{"compound": "Hf₃S₅Te₃Zr", "space_group": "P3m1", "system": "biaxially strained by +1.6% in the (0001) plane", "method": "r2SCAN+D3(BJ)", "a-axis length [Å]": 3.803, "cell length c [Å]": 24.80, "theoretical density [g/cm^3]": 6.253, "⟨dNN⟩ [Å]": 2.639, "minimum first-shell coordination distance d_min of S [Å]": 2.538, "maximum distance from S to its first-shell neighbors [Å]": 2.578}
{"compound": "MnO₆PbW", "space_group": "P312", "system": "spin-parallel state", "method": "AM05", "atomic volume [Å³/atom]": 13.4}
{"compound": "MoTa₅", "space_group": "Cmmm", "system": "at 16 gigapascals", "method": "TASK", "electronic density of states near the Fermi level (within about 0.2 eV) [states/eV per atom]": 0.944}
{"compound": "As₂CdNa₄", "space_group": "R3̄m", "system": "biaxially strained by +2.4% in the (0001) plane", "method": "HSE06", "a-axis length [Å]": 5.259, "cell length c [Å]": 26.18, "theoretical density [g/cm^3]": 2.813, "⟨dNN⟩ [Å]": 2.793, "minimum first-shell coordination distance d_min of As [Å]": 2.490, "maximum distance from As to its first-shell neighbors [Å]": 2.490}